DFT results

the aqueous cleavage of the Zn-O bond of Zn(OH)(H2O)2-OSn(OH)3 (a cluster model of an oxide of In, Ga, Zn or Sn, such as IGZO or ITO) by F⁻ (3 further explicit waters, etchant at 1 mol/L, a path on which the metal first binds the new group) was studied in LC-ωPBE-D3(BJ)/SMD//B3LYP-D4 (remark: this method missed its lab check; the metal has fewer neighbors than in many solids, so may react far more easily than its film; the metal may hold too few waters; ωB97M-V's barriers on metals are below measured ones; forms with a further bridge, which can be much lower, were left out), where its overall free-energy barrier ΔG‡ (25 °C, largest climb from the reactants or any earlier minimum) equals 37.6 kJ mol⁻¹ and its log10 of the per-bond transition state theory rate in s⁻¹ at 25 °C in 1 M etchant equals 6.2.

Si–H bond rupture in aqueous medium with F⁻ as the etching species (SiGe represented by the cluster Si(GeH₃)(SiH₃)(OH)–H) (3 further explicit waters, etchant at 1 mol/L, associative path) was studied in PBE0-D3(BJ)/SMD//B3LYP-D4 (remark: this method missed its lab check), where its overall free-energy barrier ΔG‡ (25 °C, largest climb from the reactants or any earlier minimum) equals 83.1 kJ mol⁻¹ and its log10 of the per-bond transition state theory rate in s⁻¹ at 25 °C in 1 M etchant equals -1.8.

Within r2SCAN-D4/SMD//B3LYP-D4, Ge-H oxidation of Ge(GeH₃)F₂-H (Ge cluster model) by CH3COOOH(aq) (3 further explicit waters, etchant at 1 mol/L, one-step oxidation) (remark: this method missed its lab check; B3LYP-D4 and ωB97M-V disagree, so the saddle may be misplaced; ωB97M-V's barriers for Ge and SiGe are far above those from measured etch rates) is found to have an overall free-energy barrier ΔG‡ (25 °C, largest climb from the reactants or any earlier minimum) of 66.1 kJ mol⁻¹ and a log10 of the per-bond transition state theory rate in s⁻¹ at 25 °C in 1 M etchant of 1.2.

the cleavage of the Ti–O bond by aqueous HF₂⁻ in the Ti(OH)₃-OTi(OH)₃ cluster model of TiO₂ (3 further explicit waters, etchant at 1 mol/L, a path on which the metal first binds the new group) was studied in LC-ωPBE-D3(BJ)/SMD//B3LYP-D4 (remark: this method missed its lab check; the metal has fewer neighbors than in many solids, so may react far more easily than its film; the metal may hold too few waters; ωB97M-V's barriers on metals are below measured ones; forms with a further bridge, which can be much lower, were left out), where its overall free-energy barrier ΔG‡ (25 °C, largest climb from the reactants or any earlier minimum) equals 44.3 kJ mol⁻¹ and its log10 of the per-bond transition state theory rate in s⁻¹ at 25 °C in 1 M etchant equals 5.0.

Within PBE0-D3(BJ)/SMD//B3LYP-D4, Zn-O bond cleavage in Zn(OH)(H₂O)₂-OSn(OH)₃ (a cluster model for In, Ga, Zn or Sn oxides such as IGZO or ITO) by aqueous HCl (3 further explicit waters, etchant at 1 mol/L, its parts already together, a path on which the metal first binds the new group) (remark: this method missed its lab check; the metal has fewer neighbors than in many solids, so may react far more easily than its film; the metal may hold too few waters; ωB97M-V's barriers on metals are below measured ones; forms with a further bridge, which can be much lower, were left out) is found to have an overall free-energy barrier ΔG‡ (25 °C, largest climb from the reactants or any earlier minimum) of 26.9 kJ mol⁻¹ and a log10(k_Eyring/s⁻¹) per bond at 25 °C with 1 mol/L pre-associated etchant of 8.1.

the aqueous-phase oxidation of SiH(OH)₂-GeH₃ (a model cluster for SiGe) with H₂O₂ at the Si-Ge bond (3 further explicit waters, etchant at 1 mol/L, an alternative to the lowest path found, multistep oxidation) was studied in LC-ωPBE-D3(BJ)/SMD//B3LYP-D4 (remark: this method missed its lab check; ωB97M-V's barriers for Ge and SiGe are far above those from measured etch rates), where its overall free-energy barrier ΔG‡ (25 °C, largest climb from the reactants or any earlier minimum) equals 141.5 kJ mol⁻¹.

the cleavage of the Al–Sb bond by H₃PO₄ in water for the Al(OH)₂(H₂O)-SbH₂ cluster model of AlSb (3 further explicit waters, etchant at 1 mol/L, a path on which the metal first binds the new group) was studied in ωB97M-V/C-PCM//B3LYP-D4 (remark: this method missed its lab check; the metal has fewer neighbors than in many solids, so may react far more easily than its film; the metal may hold too few waters; ωB97M-V's barriers on metals are below measured ones), where its overall free-energy barrier ΔG‡ (25 °C, largest climb from the reactants or any earlier minimum) equals 41.4 kJ mol⁻¹ and its log10 of the per-bond transition state theory rate in s⁻¹ at 25 °C in 1 M etchant equals 5.5.

Si-Ge bond oxidation by CH3CO3H(aq) (SiGe under native oxide, cluster model Si(OSiH₃)(GeH₃)₂-GeH₃) (3 further explicit waters, etchant at 1 mol/L, one-step oxidation) was studied in r2SCAN-D4/SMD//B3LYP-D4 (remark: this method missed its lab check; ωB97M-V's barriers for Ge and SiGe are far above those from measured etch rates), where its overall free-energy barrier ΔG‡ (25 °C, largest climb from the reactants or any earlier minimum) equals 59.5 kJ mol⁻¹ and its log10 of the per-bond transition state theory rate in s⁻¹ at 25 °C in 1 M etchant equals 2.4.